Simulation summary

| Formula | Space group | System | Method | Remark | Volume per atom [Å³/atom] |
|---|---|---|---|---|---|
| Co2 Fe5 Ni3 | P2/m, No. 10 | +2% [010] uniaxial strain | MEAM (force field) | - | 11.6 |
| CoNi3GeSi3 | Pm | +2.4% biaxial strain in the (001) plane | GFN1-xTB (tight binding) | doubtful: it relaxed to a cell whose proportions differ from the given one's by over 8% | 13.5 |